Ti_Si in the vicinity of the Si4O5N2/Si(001) interface, layer: amorphous Si4O5N2, distance from interface 2: 1.5 Å, bonded atoms: 1 N + 3 O / TASK (remark: one site in one model; one charge is only metastable; the same calculation in HSE06 missed its lab check) / thermodynamic transition level ε(0/-1) relative to the Si valence band maximum 1.63 eV
β-Ga2O3 [C2/m], In on Ga's site next to interstitial O, in its lowest form at each charge / HSE06 (remark: the pair may not be bound; the supercell may bias an open shell's anisotropy; not checked against measurements) / (+1/0) charge transition level above the VBM at -1.5% hydrostatic volume change 1.453 eV / (+1/0) charge transition level above the VBM at +1.5% hydrostatic volume change 1.487 eV / CTL (+1/0) referenced to the valence band edge, -2% in-plane biaxial strain on (001) 1.399 eV / CTL (+1/0) referenced to the valence band edge, +2% in-plane biaxial strain on (001) 1.426 eV / defect level E(+1/0) − E_v, uniaxially stressed along [100] to -1% strain 1.452 eV / defect level E(+1/0) − E_v, uniaxially stressed along [100] to +1% strain 1.486 eV
amorphous In-Ga oxide (In:Ga = 1:5), O atom (bonded to 3 Ga; to 1 In and 2 Ga without the defect; 2.00 Å from the defect) at an O vacancy with one H 3.0 Å away (charge -1; as H on metal; the missing O was bonded to 3 Ga; the metals nearest to the vacant site are Ga at 1.4 Å, Ga at 1.7 Å, Ga at 2.2 Å, Ga at 3.5 Å and Ga at 3.5 Å) / r2SCAN (remark: such values missed their lab check; a learned potential made the glass; metals trap two of the electrons, and in HSE06 such forms are almost never as stable as charge +1; includes a lasting rearrangement of the glass; the sign means little, as η is near 1) / C_Q(¹⁷O) 4.30 MHz / electric field gradient asymmetry parameter 0.95
hydroxylated α-cristobalite SiO2(101) with 4.9 single silanols per nm², reaction O-Sb(OEt)2* + H2O + H2O → O-Sb(OH)(OEt)* + EtOH + H2O (co-reactant's ligand exchange; following O-H* + Sb(OEt)3 → O-Sb(OEt)2* + EtOH; the grafted Sb is bonded to one O of the surface), 1.63 nm² surface cell / ωB97M-V//r2SCAN+rVV10 (remark: r2SCAN+rVV10 missed its lab check on barriers) / activation energy with respect to the adsorbed reactant 0.95 eV / apparent barrier referenced to separated reactants -0.29 eV / reverse barrier from the adsorbed products 0.23 eV / effective energy barrier including the desorption step (largest climb from any state to any later state) 1.51 eV